Q: What does TM give for Zr$_{2}$WSi$_{2}$ (P4/mbm) (+0.8% isotropic strain within the (001) plane)?
A: The cell volume per atom is 17 A^3/atom.

Q: What does GGA-PBEsol give for InAu$_{3}$O$_{6}$ (P$\bar{1}$) (remark: doubtful: it relaxed to a cell whose proportions differ from the given one's by over 8%; without LO-TO splitting)?
A: The highest Γ-point phonon frequency is 722 1/cm.